cubic stannic oxide (space group Pa-3) by the Wannier-Mott model (on r2SCAN's masses and permittivity) (remark: by the Wannier-Mott model) => calculated binding energy of the exciton associated with the optical gap 0.10 eV
BaFe2Al9 (space group P6/mmm) by DFT (r2SCAN) => maximum local magnetic moment 1.19 Bohr magnetons, magnetization 0.00 T, absolute value of the spin polarization at E_F 0.00 %, energy by which FM order is favored over the best competing order -29 meV per magnetic atom
NbV2C2 (space group R-3m) by DFT (r2SCAN) => modulus of rigidity (G) 132 GPa, Young's modulus E 335 GPa
BT4 (space group P4/n) by hybrid DFT (HSE06) => calculated smallest direct band-gap energy E_g,dir 4.84 eV, calculated fundamental gap including spin–orbit effects 4.82 eV, volumetric mass density 3.59 g/cc, formation energy with respect to competing phases 109 meV/atom [lab value: BaTi4O9 (Pmmn): band gap 3.7 eV, density 4.6 g/cm³ (given as specific gravity)]
Hf5NbN6 (10-1) surface (space group C2/m) by DFT (r2SCAN) => vacuum work function 2.19 eV
Sb2AsS2 (space group C2/m) by DFT (r2SCAN) => E_form -0.21 eV per atom
orthorhombic RbBF4 (space group Pnma) by hybrid DFT (HSE06) => calculated bandgap energy 10.00 eV
Ti2Si3 (space group Fmmm) by DFT (r2SCAN) => photon-energy span of the hyperbolic band 0.00 eV, chroma in the L*a*b* color space 3, lightness index L* 75, redness (a*) 1, b* component in CIE L*a*b* color space 3, minimum plasma energy over polarizations 2.24 eV